First-principles data

| Formula | System | Theory | Remark | Nearest Al-to-vacancy distance (relaxed) [Å] |
|---|---|---|---|---|
| short-circuited MIM structure (insulator: wurtzite AlN(0001), electrodes: WSi2(110)) | 8 cation planes thick, tetragonal WSi2 strained to fit the film, abrupt single-domain model, polarized from bottom to top, with one N vacancy in the outermost layer at the top interface, one per 75 Å², neutral cell | r2SCAN+rVV10 | not checked against measurements; an electrode reconstructed | 1.75 |